Simulation summary

sodium barium palladium hydride NaBaPdH$_3$ [P6$_3$/mmc, no. 194] / DFT (r2SCAN) / magnetization M: 0.00 μB/atom
K$_4$Li$_3$Be$_3$(BF$_4$)F$_{12}$ [P1, no. 1] / DFT (PBEsol) / calculated band gap E$_g$: 6.93 eV
titanium tantalum carbide Ti$_2$TaC$_3$ [Immm, no. 71] / DFT (r2SCAN) / density ρ: 8.26 g/cm^3 / signed distance to the hull of all other phases (positive above): -4 meV per atom / cohesive energy of the solid: 7.65 eV/atom / DOS(E$_F$): 0.25 per eV per atom
zirconium titanium arsenide ZrTiAs [I4/mmm, no. 139] / linear response in r2SCAN / λ: 0.21